Task: estimate the DFT (PBEsol) result for tetragonal BaTiO₃ ((001) plane strained biaxially by +1.5%, remaining dimensions unchanged).
Answer: ΔE vs. the undeformed cell 7.389 meV atom⁻¹ and mean in-plane stress σ∥ (positive = tensile) 5.899 GPa

Task: estimate the DFT (PBEsol) result for BaSrZr₂O₆ in Amm2, orthorhombic.
Answer: me* 0.53 m_e